crystal & case & functional & remark & result \\
\hline
Si(111), with one H on each top Si atom & etch step (*Si)3Si(OCH3) + H2O(g) → (*Si)2Si(OCH3)(OH) + *SiH (H2O breaking the Si-Si back bond), 1.15 nm² cell & r2SCAN+rVV10 & its k-points omit Γ, so the gap may be too wide & energy of the highest occupied state of the initial slab, referenced to vacuum -4.88 eV; slab LUMO energy vs. vacuum before the reaction step -3.46 eV \\
hydroxylated α-cristobalite SiO₂(101) (4.9 OH/nm², single silanols) & etch step (*CH2)2(*O)SiF + CH3F(g) → (*CH2)2SiF2 + *OCH3 (CH3F breaking the Si-O back bond; CH2 in place of two of the site's O neighbours), A_cell = 1.63 nm² & r2SCAN+rVV10 & - & energy of the highest occupied state of the initial slab, referenced to vacuum -7.67 eV; slab LUMO energy vs. vacuum before the reaction step -1.38 eV; E_HOMO of the reacted slab (E_vac = 0, any gas product removed) -7.48 eV; bottom of the slab's unoccupied states relative to vacuum at the end of the step, with any evolved gas removed -1.38 eV \\
H-covered Si(001)-2×1, strained by −3.0% in its plane & neutral Ga atom on Si's site, 2.22 nm² cell & r2SCAN+rVV10 & its k-points omit Γ, so the gap may be too wide & highest occupied level of the slab (with Ga in the top atomic layer, without that site's H, relative to vacuum) -4.82 eV \\
Ge(110), with one H on each top Ge atom & etch step (*Ge)Ge(OH)3 + H2O(g) → *GeH + Ge(OH)4(g) (H2O breaking the last Ge-Ge back bond; once the site has reacted with 2 H2O), 1.36 nm² cell & r2SCAN+rVV10 & its k-points omit Γ, so the gap may be too wide; may include the relief of strain in an etched pit; other bonds change too & E_HOMO of the reacted slab (E_vac = 0, any gas product removed) -5.01 eV; bottom of the slab's unoccupied states relative to vacuum at the end of the step, with any evolved gas removed -2.83 eV \\
clean (100) facet of MgO & etch step COF2(g) → COF (on 1 Mg and 1 O) + F (on 2 Mg), with the surface's Mg-O parted (COF2 breaking its C-F bond), A_cell = 1.41 nm² & r2SCAN+rVV10 & - & energy of the highest occupied state of the initial slab, referenced to vacuum -5.47 eV; slab LUMO energy vs. vacuum before the reaction step -1.40 eV \\
NH₂/NH-terminated β-Si₃N₄(0001) (6.0 and 6.0 nm⁻², respectively) & reaction N-H* + N-Zr(NMe2)3* → (N)2Zr(NMe2)2* + HNMe2 (later ligand exchange; following N-H* + Zr(NMe2)4 → N-Zr(NMe2)3* + HNMe2; the grafted Zr is bonded to one NH and one NH2 of the surface), A_cell = 1.50 nm² & r2SCAN+rVV10 & may be largely strain & post-reaction HOMO level of the slab relative to E_vac (any gaseous by-product removed) -4.49 eV; position of the reacted slab's lowest empty electronic state relative to E_vac after release of any product gas -1.05 eV; outward dipole of the supercell after the reaction and removal of any gaseous by-product, minus that of the pre-reaction surface 0.00 e Å \\
bare InP(110) & reaction H2S(g) → SH* + H* (dissociative adsorption; SH goes to the In atom and H to the P atom) at two top atoms that face each other across a trough (bare In and bare P), A_cell = 1.47 nm² & r2SCAN+rVV10 & its k-points omit Γ, so the gap may be too wide & energy of the slab's highest occupied state with respect to vacuum prior to reaction -5.61 eV; energy of the slab's lowest unoccupied state relative to the vacuum level before reaction -3.66 eV \\
hydroxylated monoclinic HfO2(-111), with 2.3 terminal OH and 2.3 bridging OH per nm² & reaction O-H* + SiH(NMe2)3 → O-SiH(NMe2)2* + HNMe2 (first ligand exchange), 1.31 nm² cell & r2SCAN+rVV10 & - & energy of the slab's highest occupied state with respect to vacuum prior to reaction -7.02 eV; energy of the slab's lowest unoccupied state relative to the vacuum level before reaction -2.18 eV \\